DFT results

compound; space group; case; functional; remark; result; experiment
cubic KHgCl₃; Pm3̄m, no. 221; -; DFT (LDA); -; mean density of states in a window of roughly ±0.2 eV centred on E_F 0.083 states/eV per atom; -
ordered W₀.₅Mo₀.₅S₂; -; two-dimensional crystal, in-plane ε_xx = ε_yy = +4%; optB88-vdW; -; lowest zone-center optical phonon frequency (negative if imaginary) 128.2 cm-1; -
cubic ordered Si₀.₅Sn₀.₅; Fm3̄m, no. 225; -; DFT-r2SCAN; -; "ρ_calc 5.501 g cm⁻³; ⟨d_NN⟩ 2.809 Å; lattice parameter along the a axis 5.617 Å; minimum distance from Sn to any other atom 2.809 Å"; -
orthorhombic SnO (tin monoxide); Pmn2₁, no. 31; -; HSE06@PBE; -; calculated bandgap 2.16 eV; SnO (P4/nmm): band gap 0.7 eV (indirect, approximate)
rhombohedral CuTlO₂; R3̄m, no. 166; -; rVV10+U; doubtful; mean density of states in a window of roughly ±0.2 eV centred on E_F 0.210 states/eV per atom; -
orthorhombic Ba₄AlFeNb₂O₁₂; Amm2, no. 38; uniaxial [010] strain of +3%; DFT-r2SCAN; -; highest spin magnetic moment among all atomic sites 4.080 μ_B; -
In2Ga3P2As3; Imm2; at 1 GPa; DFT-PBEsol; -; "lattice parameter along the a axis 4.023 Å; b 4.044 Å; unit-cell parameter c 28.72 Å; ρ_calc 5.156 g cm⁻³; ⟨d_NN⟩ 2.437 Å; shortest Ga–neighbor distance in the first coordination shell 2.385 Å"; -
AgCoSn; I4/mmm; -; PET-OMat-S (machine-learned potential); -; "C44 24.01 GPa; isotropic Poisson ratio (VRH) 0.379"; -
TiWAl; P-6m2; -; DFT-PBEsol; -; "lattice parameter along the a axis 4.495 Å; unit-cell parameter c 2.664 Å; ρ_calc 9.216 g cm⁻³; ⟨d_NN⟩ 2.618 Å; shortest Ti–neighbor distance in the first coordination shell 2.595 Å; maximum first-shell Ti–neighbour separation r_max 2.917 Å"; -
tetragonal BaPbHf₂O₆; P4/mmm, no. 123; (001)-plane biaxial strain: -3%; DFT (LDA); -; calculated bandgap 3.29 eV; -
monoclinic ZnAl₂P₂I₂; C2, no. 5; (001)-plane biaxial strain: +2%, cell clamped out of plane; MACE-MPA-0 (machine-learned potential); -; "elastic strain energy 4.716 meV atom⁻¹; mean biaxial stress (tension positive) 1.223 GPa"; -
tetragonal ordered Al₀.₅Ga₀.₅As; P4̄m2, no. 115; (001)-plane biaxial strain: +1.6%; DFT-PBEsol; -; lattice strain perpendicular to the (001) planes -1.566 %; -
CuBiS2; Pnma; +1.5% uniaxial strain along [100]; PET-OMAD-S (machine-learned potential); -; "elastic strain energy 1.061 meV atom⁻¹; uniaxial stress (tension positive) 1.070 GPa"; -
hexagonal GeC (germanium carbide); P6₃/mmc, no. 194; pressurized to 1 GPa; r2SCAN+D3(BJ); -; atomic volume 15.7 Å^3/atom; -
tetragonal Ba₂ZrPbO₆; P4/mmm, no. 123; -; DFT-r2SCAN; -; formation enthalpy -2.81 eV atom⁻¹; -
hexagonal Pt₂Bi₃; P6₃/mmc, no. 194; -; PET-OMat-S (machine-learned potential); -; atomic volume 25.5 Å^3/atom; -